DFT results

## LaHfRh2(110) in P4/mmm, d_slab = 9.2 Å
HSEsol results
work function φ: 3.3 eV

## BaPtGa(001) in P2_13, d_slab = 10.2 Å
r²SCAN results
work function φ: 2.9 eV

## LaPdGaAl2, (100)-oriented film, ~9 Å slab cut parallel to the {100} planes of the tetragonal parent structure
GGA-PBEsol results
work function φ: 3.9 eV

## NiSbAs(110) in Pmn2_1, d_slab = 8.9 Å
DFT-LDA results
work function φ: 4.7 eV

## MnGaB in Cmmm, (110) surface, 8.3 Å film
r²SCAN results
work function φ: 4.5 eV

## VMo2C2(11-20) in R-3m, d_slab = 5.9 Å
HSE results
work function φ: 4.0 eV

## LaCo2AsN(100) in Cmcm, d_slab = 5.6 Å
GGA-PBEsol results
work function φ: 3.8 eV

## TiCuAl(11-20) in P-6m2, d_slab = 4.2 Å
HSEsol results
work function φ: 4.3 eV